## fluorite cadmium fluoride(1 1 0) surface [Fm-3m, No. 225], 3.8 Å slab
PBE0@PBE results
electron affinity χ: 3.7 eV
measured: CdF2 (fluorite, Fm-3m): electron affinity = 4 eV (single crystal, photoemission yield)

## TaMoS4 [C2/m, No. 12], freestanding sheet, layer number N = 1
r2SCAN+D3(BJ) results
avg. NN distance rNN: 2.425 Å
thickness t measured between outermost atomic centres: 3.107 Å
lattice parameter a: 3.266 Å
b lattice parameter: 5.664 Å

## KAlTe2(1 0 1) surface [I4/mcm, No. 140], 8.0 Å slab
DFT (LDA) results
remark: doubtful: it includes the strain energy of another functional's geometry
surface energy σ: 0.5 J m⁻²

## beryllium telluride(1 1 0) surface [F-43m, No. 216], 17.8 Å slab
HSE06@PBE results
E_vac − E_VBM: 5.5 eV

## Hf2SnSiO8 [I-4m2], neutral Hf vacancy (4-fold site), 24-atom cell, from the pure elements
DFT-r2SCAN results
remark: doubtful: it includes the strain energy of another functional's geometry
E_form: 18.6 eV

## MgCd2ZnS4 [P3m1, No. 156], neutral Mg monovacancy (V_Mg), 32-atom supercell
DFT-PBE results
remark: doubtful: the moment doesn't fit the electron count, so bands are partly filled on this k-mesh
net spin magnetisation per cell: 1.597 Bohr magnetons
largest atomic spin magnetic moment: 0.189 Bohr magnetons

## PbCdTe2(11-20) surface [R-3m, No. 166], 11.2 Å slab
DFT-PBE results
E_vac − E_VBM: 4.6 eV

## magnesium germanium nitride(11-20) surface [P3m1, No. 156], 9.6 Å slab
DFT-PBEsol results
electron affinity χ: 4.1 eV